First-principles data

Ni2BeZn in Fm-3m, No. 225
functional: r²SCAN
volumetric mass density: 7.73 g/cc
E_compound − E_competing phases: 98 meV per atom
E_coh: 3.90 eV atom⁻¹
density of states at the Fermi energy: 0.36 per eV per atom

CdMnOF2 in P-1, No. 2
functional: r2SCAN+U
volumetric mass density: 5.39 g/cc

CeRu5Al4 in R-3m
functional: r²SCAN
volumetric mass density: 8.65 g/cc
E_compound − E_competing phases: 22 meV per atom
density of states at the Fermi energy: 0.41 per eV per atom

KC9 in C2/m
functional: r2SCAN+rVV10
volumetric mass density: 1.96 g/cc
E_compound − E_competing phases: 10 meV per atom
E_coh: 7.06 eV atom⁻¹
density of states at the Fermi energy: 0.24 per eV per atom

KMgSb in P4/nmm, No. 129
functional: GGA-PBE
volumetric mass density: 3.15 g/cc
E_coh: 2.29 eV atom⁻¹

Li8Ni15Sn4O27 in P1, No. 1
functional: r2SCAN+U
volumetric mass density: 5.96 g/cc
E_compound − E_competing phases: 64 meV per atom

SrCu2Sb2 in P4/nmm, No. 129
functional: r2SCAN+rVV10
volumetric mass density: 6.89 g/cc
E_compound − E_competing phases: -10 meV per atom
E_coh: 3.67 eV atom⁻¹
density of states at the Fermi energy: 0.28 per eV per atom

Ta2Ni3Ge in P6_3/mmc, No. 194
functional: r²SCAN
volumetric mass density: 12.80 g/cc
E_compound − E_competing phases: 27 meV per atom
E_coh: 5.99 eV atom⁻¹
density of states at the Fermi energy: 0.51 per eV per atom

Li3Cr2O5 in C2, No. 5
functional: r²SCAN
volumetric mass density: 4.04 g/cc
E_compound − E_competing phases: 20 meV per atom
E_coh: 4.91 eV atom⁻¹

U7Pb2B10 in P-3m1, No. 164
functional: GGA-PBE
volumetric mass density: 13.75 g/cc
E_compound − E_competing phases: 53 meV per atom
E_coh: 6.32 eV atom⁻¹
density of states at the Fermi energy: 1.05 per eV per atom

ScTiGe in I4/mmm, No. 139
functional: GGA-PBE
volumetric mass density: 4.92 g/cc
E_compound − E_competing phases: 35 meV per atom
E_coh: 5.06 eV atom⁻¹
density of states at the Fermi energy: 1.34 per eV per atom

HoCoBS in P4/nmm, No. 129
functional: GGA-PBE
volumetric mass density: 7.61 g/cc
E_compound − E_competing phases: 123 meV per atom
density of states at the Fermi energy: 0.30 per eV per atom